Computed values

Al3B3N3PSb2 (space group P-62m) / PBE+D3(BJ) (remark: doubtful: the cell and its end members may not have kept one structure) / E_mix (ref. AlBNP and AlBNSb, both P-6m2) -48.00 meV per atom
Al2B3P5 (space group Cm) / PBEsol / calculated E_gap 0.43 eV
WZrMo2Se8 (space group Pmm2) / rev-vdW-DF2 / average distance from Zr to its 6 nearest neighbors 2.656 Å
Cu2Ge2Sr (space group I4/mmm) / PBE / density of states within about 0.4 eV of the Fermi energy 0.333 states/eV per atom
BiCu3Sn2 (space group P-3m1), Ag substituting for Bi (AgBi), 1 in 6 / PBE / a 4.242 Å / unit-cell edge length c 15.40 Å / doped-site bond distance d_avg, averaged over the 6 nearest neighbours 2.728 Å / atomic volume change ΔΩ/Ω0 -1.471 %
Al4TaTi(010) (space group Amm2), 3.9 Å film / PBE (remark: doubtful: it includes the strain energy of another functional's geometry) / surface energy per unit area 1.90 J m⁻²
GeMn2Si(100) (space group P21), 4.6 Å film / PBE / density of states within about 0.2 eV of the Fermi energy 0.661 states/eV per atom / spin polarization P close to the Fermi level -10.81 % / maximum local spin moment 2.765 μ_B
GeSc2Se2S2 (space group Imm2) / PBE / E_mix (ref. GeSc2Se4 and GeSc2S4, both I-4m2) 11.69 meV per atom